| Crystal | Symmetry | Method | Mean atomic volume [Å3/atom] |
|---|---|---|---|
| hexagonal ZnCdO₂ | P6̄m2, No. 187 | HSE12s | 14 |